According to r2SCAN meta-GGA, triclinic Si12O23 in P1, #1 has a mass density of 2.29 g/cm³, an energy relative to the most stable decomposition products of 37 meV atom⁻¹ and a cohesive energy per atom of 6.41 eV/atom.

According to r2SCAN+rVV10, trigonal Tl2(C3H6)(B12H12) in P3, #143 has a mass density of 2.41 g/cm³, an energy relative to the most stable decomposition products of 58 meV atom⁻¹ and a cohesive energy per atom of 4.32 eV/atom.